First-principles data

Within r2SCAN+rVV10, monoclinic ZnSnSbP (Cc) (at 300 K) is found to have a lattice contribution to the thermal conductivity along a within one grain of size 100 nm of 5.7 W/m-K, a lattice thermal conductivity along the b axis within a single 100 nm grain of 5.6 W/m-K and a phonon thermal conductivity in the c direction inside one 100 nm grain of 5.4 W/m-K. Within r2SCAN, hexagonal SrCdAsH (P6₃mc) (at 300 K) is found to have a lattice contribution to the thermal conductivity along a within one grain of size 100 nm of 2.4 W/m-K, a lattice thermal conductivity along the b axis within a single 100 nm grain of 2.4 W/m-K and a phonon thermal conductivity in the c direction inside one 100 nm grain of 1.6 W/m-K.